Calculated properties

## ZrO2, (001) surface slab, around 8 angstroms thick, outermost oxygen swapped out for sulfur
PBEsol results
mean distance to the nearest neighbour: 2.139 Å
height between the outermost atoms: 8.238 Å
distance from a replaced site to the nearest atom of the rest of the film: 2.428 Å